Simulation summary

A-type CoSi2 contact on silicon doped to 2 × 10²⁰ cm⁻³ with 1/3 monolayer of boron in atomic plane 1 by VASP (PBE) → Fermi-level depth (in the slab's own bands) 0.00 eV, log₁₀ of the contact resistivity for n-type doping -8.95 Ω cm², log10 of the p-type contact resistance-area product -8.60 Ω cm²
Y3Si5 contact to 3 × 10²⁰ cm⁻³ doped Si with 3/3 monolayer of Sn in atomic plane 1 by VASP (PBE) → Fermi-level depth (in the slab's own bands) 0.0098 eV, log₁₀ of the contact resistivity for n-type doping -9.40 Ω cm², log10 of the p-type contact resistance-area product -8.37 Ω cm²